* reduced-density amorphous InGaZnO4 (ρ = 5.53 g cm⁻³), Zn atom (bonded to 4 O and 1 H; to 5 O without the defect; 1.70 Å from the defect) at interstitial H (charge -1; as H on metal; nearest metals Zn at 1.6 Å, Zn at 1.7 Å, In at 3.2 Å, In at 3.4 Å and Zn at 3.4 Å): HSE06 on r²SCAN geometries (remark: such values missed their lab check; a learned potential made the glass; usually not the lowest form at this charge) C_Q (e²qQ/h) of ⁶⁷Zn 14.5 MHz
* a-In-Zn-O (cation ratio In:Zn = 1:3), Zn atom (bonded to 4 O; to 5 O without the defect; 2.60 Å from the defect) at an O vacancy holding one H (charge +1; as H on metal; the missing O was bonded to 2 In and 2 Zn; nearest metals Zn at 1.8 Å, In at 2.2 Å, In at 2.4 Å, Zn at 2.6 Å and Zn at 3.0 Å): r²SCAN (remark: such values missed their lab check; a learned potential made the glass) C_Q (e²qQ/h) of ⁶⁷Zn 23.0 MHz, quadrupolar asymmetry parameter ηQ 0.12
* a-In-Zn-O (cation ratio In:Zn = 1:5), Zn atom (bonded to 4 O at 1.93 to 2.04 Å), defect-free, melt-quenched sample 2: HSE06 on r²SCAN geometries (remark: such values missed their lab check; a learned potential made the glass) C_Q (e²qQ/h) of ⁶⁷Zn -16.2 MHz
* amorphous mixed oxide of indium, gallium and zinc in the atomic proportions 5:1:6, Zn atom (bonded to 4 O; 3.86 Å from the defect) at an O vacancy holding one H (charge +1; as H on metal; the missing O was bonded to 1 In, 1 Ga and 1 Zn; nearest metals Zn at 1.8 Å, Ga at 2.0 Å, In at 2.7 Å, Zn at 3.3 Å and Zn at 3.4 Å): HSE06 on r²SCAN geometries (remark: such values missed their lab check; a learned potential made the glass) C_Q (e²qQ/h) of ⁶⁷Zn 29.3 MHz
* amorphous In-Ga-Zn oxide (In:Ga:Zn = 2:1:1), Zn atom (neighbours O at 1.88, 2.04, 2.18 and 2.21 Å; H at 1.93 Å; nearest metal Ga at 2.85 Å; 1.93 Å from the defect) at an O vacancy holding one H (charge +1; as H on metal; the missing O was bonded to 2 In and 2 Zn; nearest metals Zn at 2.0 Å, In at 2.2 Å, In at 2.2 Å, Zn at 2.5 Å and Zn at 3.5 Å): LAK on r²SCAN geometries (remark: such values missed their lab check; a learned potential made the glass; the sign means little, as η is near 1) C_Q (e²qQ/h) of ⁶⁷Zn -32.4 MHz, quadrupolar asymmetry parameter ηQ 0.90
* amorphous In-Ga-Zn oxide (In:Ga:Zn = 5:1:3), Zn atom (bonded to 4 O; to 5 O without the defect; 2.62 Å from the defect) at an O vacancy holding two H (charge +2; as one H on metal and a hydroxyl; the missing O was bonded to 3 In and 1 Zn; nearest metals In at 2.0 Å, In at 2.5 Å, In at 2.6 Å, Zn at 2.6 Å and In at 3.6 Å): HSE06 on r²SCAN geometries (remark: such values missed their lab check; a learned potential made the glass) C_Q (e²qQ/h) of ⁶⁷Zn 46.3 MHz
* amorphous mixed oxide of indium, gallium and zinc in the atomic proportions 4:2:3, Zn atom (bonded to 4 O; 2.58 Å from the defect) at interstitial H (charge -1; as a hydroxyl; nearest metals Ga at 2.2 Å, Zn at 2.2 Å, Ga at 2.5 Å, Zn at 2.6 Å and In at 3.1 Å): HSE06 on r²SCAN geometries (remark: such values missed their lab check; a learned potential made the glass; metals trap two of the electrons, and in HSE06 such forms are almost never as stable as charge +1; includes a lasting rearrangement of the glass) C_Q (e²qQ/h) of ⁶⁷Zn 46.7 MHz
* a-Ga-Zn-O (cation ratio Ga:Zn = 1:2), Zn atom (bonded to 4 O; 3.84 Å from the defect) at an O vacancy (charge +2; the missing O was bonded to 1 Ga and 2 Zn; nearest metals Zn at 2.5 Å, Zn at 2.5 Å, Ga at 2.9 Å, Ga at 3.1 Å and Ga at 3.4 Å): HSE06 on r²SCAN geometries (remark: such values missed their lab check; a learned potential made the glass; includes a lasting rearrangement of the glass) C_Q (e²qQ/h) of ⁶⁷Zn -26.8 MHz
* amorphous In-Ga-Zn oxide (In:Ga:Zn = 1:1:2), Zn atom (bonded to 4 O at 1.91 to 2.05 Å), defect-free, quenched sample 5: LAK on r²SCAN geometries (remark: such values missed their lab check; a learned potential made the glass; the sign means little, as η is near 1) C_Q (e²qQ/h) of ⁶⁷Zn -10.4 MHz
* amorphous mixed oxide of indium, gallium and zinc in the atomic proportions 1:1:4, Zn atom (bonded to 4 O; 3.97 Å from the defect) at an O vacancy holding one H (charge -1; as H on metal; the missing O was bonded to 1 In and 3 Zn; nearest metals Zn at 1.6 Å, Zn at 1.8 Å, In at 2.0 Å, Zn at 2.1 Å and Zn at 3.5 Å): HSE06 on r²SCAN geometries (remark: such values missed their lab check; a learned potential made the glass; it may ionize in a larger cell; metals trap two of the electrons, and in HSE06 such forms are almost never as stable as charge +1) C_Q (e²qQ/h) of ⁶⁷Zn 30.1 MHz
* amorphous mixed oxide of indium, gallium and zinc in the atomic proportions 3:1:2, Zn atom (neighbours O at 1.86, 1.91 and 1.97 Å; nearest metal Zn at 2.72 Å; 2.33 Å from the defect) at an O vacancy (charge +2; the missing O was bonded to 1 In, 1 Ga and 2 Zn; nearest metals Zn at 2.0 Å, Zn at 2.3 Å, In at 2.6 Å, Ga at 2.6 Å and In at 3.3 Å): LAK on r²SCAN geometries (remark: such values missed their lab check; a learned potential made the glass) C_Q (e²qQ/h) of ⁶⁷Zn 50.3 MHz, quadrupolar asymmetry parameter ηQ 0.52
* amorphous In-Ga-Zn oxide (In:Ga:Zn = 2:1:3), Zn atom (bonded to 4 O at 1.92 to 1.98 Å), defect-free, quenched sample 2: r²SCAN with semicore states (remark: such values missed their lab check; a learned potential made the glass) C_Q (e²qQ/h) of ⁶⁷Zn -12.3 MHz
* amorphous mixed oxide of indium, gallium and zinc in the atomic proportions 4:1:1, Zn atom (bonded to 4 O; 3.26 Å from the defect) at an O vacancy (charge 0; the missing O was bonded to 3 In and 1 Zn; nearest metals In at 1.7 Å, In at 2.1 Å, Zn at 2.3 Å, In at 2.4 Å and Zn at 3.3 Å): HSE06 on r²SCAN geometries (remark: such values missed their lab check; a learned potential made the glass; it may ionize in a larger cell; the sign means little, as η is near 1) C_Q (e²qQ/h) of ⁶⁷Zn -16.0 MHz
* amorphous mixed oxide of indium, gallium and zinc in the atomic proportions 2:2:1, Zn atom (bonded to 4 O; 2.41 Å from the defect) at interstitial H (charge -1; as a hydroxyl; nearest metals Zn at 2.4 Å, Ga at 2.5 Å, In at 2.5 Å, In at 3.0 Å and Ga at 3.2 Å): r²SCAN (remark: such values missed their lab check; a learned potential made the glass; it may ionize in a larger cell; metals trap two of the electrons, and in HSE06 such forms are almost never as stable as charge +1) C_Q (e²qQ/h) of ⁶⁷Zn -23.6 MHz, quadrupolar asymmetry parameter ηQ 0.20